Computed values

Within HSE06, nitrogen incorporated on the oxygen sublattice next to silver incorporated on the zinc sublattice (N(O)–Ag(Zn)) in wurtzite ZnO (charge +3, spin 1/2, about Cs symmetry, nucleus: Zn with 3 O at 1.89 to 1.93 Å, 2.82 Å from the atom with the most spin, mean of 2 alike) (remark: the isotropic part lacks core polarization) is found to have an isotropic hyperfine coupling constant of ⁶⁷Zn of 2.92 MHz and a ⁶⁷Zn anisotropic hyperfine constant b (A∥ = a + 2b) of 1.08 MHz.
Within r2SCAN+rVV10, wz-ZnS with a cation-site Cd concentration of 50% (single-domain, fully relaxed Zn24Cd24S48 supercell, one special quasi-random structure) (remark: not checked against measurements) is found to have an effective thin-film piezoelectric constant d33,f, clamped in plane, along c of 3.26 pm/V.